DFT results

Calculations on Sr$_{2}$IrRhO$_{8}$ (C2, monoclinic) with PBEsol yield a density of states within about 0.4 eV of the Fermi level of 0.776 states/eV per atom and an energy of mixing from SrIrO4 and SrRhO4 in the C2/c structure of -10.23 meV/atom.

With HSE06, we obtain for YCo2Ge2 (Cmme) a density of states within about 0.4 eV of the Fermi level of 0.458 states/eV per atom.

Calculations on Hf3P (I-4) with r2SCAN+SOC yield a density of states within about 0.4 eV of the Fermi level of 0.614 states/eV per atom.

With PBEsol, we obtain for As$_{Se}$ in VCo$_{3}$Se$_{4}$ (P$\bar{4}$3m, cubic) (25% As doping) a density of states within about 0.4 eV of the Fermi level of 0.935 states/eV per atom.

With r2SCAN, we obtain for Sc$_{Nb}$ in Nb$_{3}$In (Pm$\bar{3}$n, cubic) (sublattice concentration 1/24) a density of states within about 0.4 eV of the Fermi level of 1.099 states/eV per atom.

Calculations on Sc$_{4}$BiSe$_{2}$ (P2$_{1}$/m, monoclinic) with r2SCAN+SOC yield a density of states within about 0.4 eV of the Fermi level of 0.622 states/eV per atom.

With r2SCAN+SOC, we obtain for Cr6AlP (Pm-3) a density of states within about 0.4 eV of the Fermi level of 0.652 states/eV per atom.

With HSE06, we obtain for Ga substituting for In (8-fold site) in La3Zn8In3 (C2/m) (1 in 6) a density of states within about 0.4 eV of the Fermi level of 0.423 states/eV per atom.